Computed values

Q: What does PBE0-D3(BJ)//ωB97X-D3(BJ) give for cleavage of the SiF₂–H bond in gas-phase SiHF₂ (remark: not checked against measurements)?
A: The bond dissociation energy at 0 K is 1.82 eV.

Task: estimate the PBE0-D3(BJ)//ωB97X-D3(BJ) result for the gas-phase dissociative ionization e⁻ + Rh(CO)(NO) → Rh(CO) + NO⁺ + 2 e⁻ (remark: not checked against measurements).
Answer: 0 K thermochemical limit for the reaction 11.87 eV

Q: What does rev-vdW-DF2 give for the reaction AlH(N(CH3)2)2* → Al(N(CH3)2)2* + H* on Al-terminated γ-TiAl(110)?
A: The aluminum-hydrogen distance in the activated complex (bond being broken) is 2.21 Å, the ν_imag of the transition state (magnitude, slab frozen) is 568 1/cm, the q_ads(TS), net Bader charge is -1.69 e and the ZPE difference between transition state and initial state is -0.10 eV.

Q: What does binary-encounter-Bethe (BEB) theory on Hartree-Fock orbitals with an ωB97M-V threshold give for gaseous Ru(CO)4(SMe2) (name: tetracarbonyl(dimethyl sulfide)ruthenium) (remark: not checked against measurements; Hartree-Fock's electronic state may differ from DFT's)?
A: The electron-impact ionisation rate coefficient for Maxwellian electrons at kT = 2 eV is 7.9e-16 m³/s, the electron-impact ionisation rate coefficient for Maxwellian electrons at kT = 3 eV is 4.9e-15 m³/s, the electron-impact ionisation rate coefficient for Maxwellian electrons at kT = 5 eV is 2.8e-14 m³/s and the electron-impact ionisation rate coefficient for Maxwellian electrons at kT = 10 eV is 1.5e-13 m³/s.

Q: What does r²SCAN-D4//ωB97X-D3(BJ) give for the electron-induced cleavage of a free Mo(C₂H₄)(CO)₅ molecule into neutral Mo(CO)₅, the C₂H₄⁺ fragment ion and 2 outgoing electrons (remark: not checked against measurements)?
A: The 0 K thermochemical limit for the reaction is 11.36 eV.

Task: estimate the LC-ωPBE-D3(BJ)/SMD//B3LYP-D4 result for the reaction of Si(OH)₃-F with aqueous H₃O⁺ that breaks the Si-F bond by acid hydrolysis (associative pathway, 3 additional explicit waters, etchant concentration 1 mol/L) (remark: this method missed its lab check; probably too high, as the hydronium must stay beside the bond).
Answer: activation free energy at 25 °C (largest rise from the reactants or any earlier minimum) 98.3 kJ/mol and log10 of the reaction rate per bond in 1/s from the Eyring equation at 25 °C with 1 M etchant -4.4

Q: What does RPBE//rev-vdW-DF2 give for C₂H₆* → C₂H₅* + H* on Rh(111)?
A: The saddle-point energy with respect to the gaseous reactant is 1.07 eV.

Q: What does a collision-limit estimate on PBE0-D3(BJ) give for the gas-phase reaction ZrCl → Zr + Cl (remark: not checked against measurements; spin-orbit coupling is treated only roughly; a ground state's spin is unsure)?
A: The log10(k∞,max/s⁻¹) at 200 °C is -39.2, the log10(k∞,max/s⁻¹) at 300 °C is -29.8 and the log10(k∞,max/s⁻¹) at 400 °C is -23.2.

Task: estimate the r2SCAN result for an O atom (neighbours Zn at 1.94 Å (which has 4 O), Zn at 1.96 Å (4 O), Zn at 1.96 Å (4 O), In at 2.28 Å (6 O); 3.84 Å from the defect) at an O vacancy holding one H (charge +1; as H on metal; the missing O was bonded to 2 In and 2 Zn; nearest metals Zn at 2.0 Å, In at 2.2 Å, Zn at 2.2 Å, In at 2.3 Å and Ga at 3.7 Å) in a-InGaZnO (In:Ga:Zn = 5:1:6) (remark: not checked against measurements; a learned potential made the glass; without the cell's charged background, about 0.2 eV higher per unit of positive charge; with the core hole its sign may differ).
Answer: initial-state O 1s binding energy relative to the average for oxygen in the defect-free film -0.14 eV and initial-state chemical shift of the O 1s XPS binding energy from the same atom's defect-free value -0.41 eV

Q: What does r²SCAN (VASP) give for Ga on In's site at the coherent twin boundary on (111) in InP in F-43m (rotation-type twin, total supercell charge 0) (remark: not checked against measurements; no larger than its uncertainty)?
A: The change in the fault energy per 1% of sites (of the In sites, estimated for a dilute random solution) is 0.1 mJ/m².

Task: estimate the r²SCAN ΔSCF on r²SCAN+rVV10 geometries result for a C atom (bonded to 3 H and C; C-C 1.53 Å; one of 8 alike) of gaseous (N,N'-diisopropylacetamidinato)copper dimer ([Cu(iPr-amd)]2) (single molecule in vacuum) (remark: its lab check passed, but lacked some of these elements).
Answer: C 1s XPS binding energy on the vacuum scale with single-line experimental calibration 289.89 eV, C 1s CLS relative to C coordinated to 4 H in an isolated CH₄ molecule -0.95 eV, initial-state C 1s chemical shift referenced to C bonded to 4 H atoms in the free CH₄ molecule 0.09 eV and C 1s core-level shift minus its initial-state part, relative to C bonded to 4 H in gas-phase CH₄ -1.04 eV

Q: What does HSE06 (partly with r²SCAN force constants) + T-matrix and Boltzmann transport give for a Sb-for-Al substitution (SbAl) in alpha-Al₂O₃ in R-3c (electrically neutral, 1x10^20 defects/cc) (remark: the same calculation in r2SCAN missed its lab check)?
A: The average phonon-defect scattering rate at 2 THz due to the mass difference only is 1.3 ns⁻¹, the average phonon-defect scattering rate at 3 THz due to the mass difference only is 12 ns⁻¹, the average phonon-defect scattering rate at 4 THz due to the mass difference only is 110 ns⁻¹, the average phonon-defect scattering rate at 6 THz due to the mass difference only is 140 ns⁻¹, the average phonon-defect scattering rate at 8 THz due to the mass difference only is 75 ns⁻¹ and the average phonon-defect scattering rate at 12 THz due to the mass difference only is 41 ns⁻¹.

Task: estimate the HSE06 on r²SCAN+rVV10 geometries result for Sc-doped tetragonal (P42/nmc) ZrO₂ with Sc on 6.25% of cation sites and compensating vacancies on 1.56% of O sites (in-plane lattice fixed to the polar phase's (001) plane at -2% biaxial strain, most stable orientation of this phase, one Zr₃₀Sc₂O₆₃ special quasirandom structure) (remark: not checked against measurements).
Answer: highest occupied state relative to that of the polar Pca2_1 film (anion alignment) -0.12 eV and CBM position referenced to the CBM of the polar Pca21 film, using anion alignment 0.54 eV

Q: What does PBEsol on rescaled r²SCAN geometries give for the Mg-Cl pair (Mg on Cu's site and Cl on Cu's site) in Cu in Fm-3m (108-site supercell, pair separation 4.42 Å, lattice-site separation 4.37 Å, 2 common host neighbors) (remark: the same calculation in r2SCAN missed its lab check on indium's pairs in Cu and Ag)?
A: The binding energy (positive for attraction) is 0.006 eV.

Q: What does r2SCAN give for an extra Zn atom in amorphous SiO2 with one OH group to six Si (charge +2, mean over cells' lowest sites) (remark: the glass is a bond-switching model)?
A: The q_Bader(Zn) is 1.45 e and the N↑ − N↓ is 0 Bohr magnetons.

Task: estimate the HSE06 on r²SCAN+rVV10 geometries result for B-doped tetragonal (P42/nmc) ZrO₂ with B on 12.5% of cation sites and compensating vacancies on 3.12% of O sites (zero external stress, random alloy modelled by one Zr₂₈B₄O₆₂ SQS) (remark: not checked against measurements; the polar phase is strongly distorted; the tetragonal cell is distorted, and is tetragonal only on average).
Answer: highest occupied level relative to that of the polar Pca2_1 phase, aligned at the anions -0.01 eV and conduction band edge relative to that of the polar Pca21 phase, with levels aligned at the anions -0.05 eV

Q: What does scalar-relativistic ωB97M-V give for a free pair of neutral sulfur and bromine atoms (lowest-lying state found, measured from the free-atom dissociation limit) (remark: not checked against measurements)?
A: The energy relative to the separated atoms at R = 0.2 Å is 10459.2 eV, the energy relative to the separated atoms at R = 0.25 Å is 6435.2 eV, the energy relative to the separated atoms at R = 0.3 Å is 4175.1 eV, the energy relative to the separated atoms at R = 0.35 Å is 2854.1 eV, the energy relative to the separated atoms at R = 0.4 Å is 2045.1 eV and the energy relative to the separated atoms at R = 0.45 Å is 1514.3 eV.

Task: estimate the r²SCAN ΔSCF on r²SCAN+rVV10 geometries result for an O atom (bonded to H and C, and to Mo of the surface) of intact adsorbed acetic acid on bare Mo(110) (coverage 0.89 per nm²) (remark: not checked against measurements).
Answer: ΔBE(O 1s) vs. O bonded to H and C in AcOH(g), bare-surface work function added -1.97 eV, initial-state part of the O 1s shift (relative to O bonded to H and C in gaseous AcOH, after adding the adsorbate-free surface's work function) 1.27 eV and final-state (screening) part of the O 1s shift (relative to O bonded to H and C in gaseous AcOH, after adding the adsorbate-free surface's work function) -3.24 eV

Q: What does r²SCAN-D4/SMD//B3LYP-D4 give for the aqueous cleavage of the Si-N bond of Si(NH2)2(OH)-NHSiH3 (a cluster model of silicon nitride) by HO2⁻ (keeping its O-O bond) (associative pathway, 3 additional explicit waters, etchant concentration 1 mol/L) (remark: this method missed its lab check; the change with temperature is unreliable; ωB97M-V's Si-N barriers are far below those from measured etch rates)?
A: The log10 of the reaction rate per bond in 1/s from the Eyring equation at 80 °C with 1 M etchant is 6.1.

Q: What does r²SCAN on HSE06 geometries give for a La-for-Hf substitution (LaHf) in ordered Hf₀.₅Zr₀.₅O₂ in Pc (polar orthorhombic phase, Hf and Zr in alternate (001) planes, charge +1, spin 1, about C1 symmetry, nucleus: O with 1 Hf at 2.01 Å, 1 Zr at 2.15 Å, 1 O at 2.31 Å and 1 La at 2.49 Å, 2.31 Å from the atom with the most spin) (remark: a lower, rearranged state exists; the defect's images may have set the spin's place)?
A: The quadrupolar coupling constant χ of oxygen-17 is -5.28 MHz and the integrated spin magnetization in the atom's Voronoi volume is 0.343 electrons.

Q: What does r²SCAN-D4//ωB97X-D3(BJ) give for gaseous SnH3(NH2) (name: amidotrihydridotin) (remark: not checked against measurements)?
A: The vertical ionisation energy (VIE) is 9.30 eV and the adiabatic IP is 8.59 eV.

Q: What does LAK on r²SCAN geometries give for an In atom (bonded to 6 O; to 5 O without the defect; 2.74 Å from the defect) at interstitial H (charge -1; as a hydroxyl; nearest metals In at 2.7 Å, In at 2.7 Å, In at 2.9 Å, In at 3.1 Å and Zn at 3.1 Å) in In-Zn-O in the amorphous phase (In:Zn at. ratio 1:1) (remark: such values missed their lab check, which had only other elements; a learned potential made the glass; it may ionize in a larger cell; metals trap two of the electrons, and in HSE06 such forms are almost never as stable as charge +1; includes a lasting rearrangement of the glass)?
A: The nuclear quadrupole interaction constant C_Q(¹¹⁵In) is -308 MHz.

Q: What does r2SCAN give for a Ga atom (bonded to 4 O; 3.83 Å from the defect) at an O vacancy (charge +2; the missing O was bonded to 2 In and 1 Ga; nearest metals Ga at 2.0 Å, In at 2.0 Å, In at 2.9 Å, In at 3.4 Å and Ga at 3.5 Å) in a-InGaZnO (In:Ga:Zn = 1:2:1) (remark: not checked against measurements; a learned potential made the glass; includes a lasting rearrangement of the glass; without the cell's charged background, about 0.2 eV higher per unit of positive charge; with the core hole its sign may differ)?
A: The initial-state Ga 1s binding energy relative to the average for gallium in the defect-free film is 0.27 eV and the initial-state chemical shift of the Ga 1s XPS binding energy from the same atom's defect-free value is 0.17 eV.

Q: What does DD-PBE0 on HSE06 geometries give for the Fe interstitial (Feᵢ) in diamond cubic Si (charge 0, spin 1, about Td symmetry, nucleus: Si with 4 Si at 2.36 Å, 6.09 Å from the atom with the most spin, mean of 24 alike) (remark: the isotropic part lacks core polarization)?
A: The isotropic HFCC of ²⁹Si is 0.61 MHz and the axial component b of the ²⁹Si hyperfine tensor (A∥ = a + 2b) is -0.20 MHz.